| Formula | Space group | Case | Functional | Remark | Result |
|---|---|---|---|---|---|
| ScNiP(010) surface | Pnma, orthorhombic | 3.7 Å slab | r²SCAN | - | vacuum work function 3.4 eV |
| Sc$_{4}$Zr$_{5}$(110) surface | I4/mmm, tetragonal | 6.7 Å slab | r²SCAN | - | vacuum work function 3.3 eV |
| Mg2Co3Ga | R-3m | - | GGA-PBEsol | - | a-axis lattice constant 4.862 Å; lattice parameter c 11.85 Å |
| Co5Ag3 | P2/m | neutral C interstitial, 32-atom cell | GGA-PBEsol | - | density of states within about 0.4 eV of the Fermi energy 1.086 states/eV per atom; spin polarization near E$_{F}$ -67.46 %; total magnetic moment per cell 31.5 μB; largest single-site spin moment (m$_{max}$) 1.776 μB |
| Nb2WMo3 | Cmmm | (010) surface, 13.5 Å film | HSE | doubtful: it includes the strain energy of another functional's geometry | surface energy γ 3.2 J/m^2 |
| InHBr(001) surface | C2/m, monoclinic | 13.4 Å slab | HSE | - | computed direct gap E$_{g}$,dir 3.051 eV |
| InSnBi(110) surface | F$\bar{4}$3m, cubic | 12.9 Å slab | PET-OMat-S (machine-learned potential) | - | surface energy γ 0.2 J/m^2 |
| WCl$_{3}$Br | C2/m, monoclinic | - | vdW-DF-C09 | - | computed maximum bandgap in the neighbourhood of the Fermi energy 0.850 eV; computed electronic gap between occupied and empty levels 0.104 eV |